[LAK on r²SCAN geometries] amorphous InGaZnO4 of low density (5.53 g/cm³), H atom (neighbours Zn at 1.68 Å (which has 2 O), Ga at 1.73 Å (3 O); nearest O at 2.58 and 2.59 Å) at an O vacancy holding two H (charge +1; as two H on metals; the missing O was bonded to 1 Ga and 2 Zn; nearest metals Zn at 1.8 Å, Ga at 2.2 Å, Zn at 2.5 Å, Zn at 3.3 Å and Ga at 3.7 Å) (remark: a learned potential made the glass; the structure isn't a minimum in HSE06; this form is never the stable one in HSE06): net s spin on the atom (in its PAW sphere) = 0.066 electrons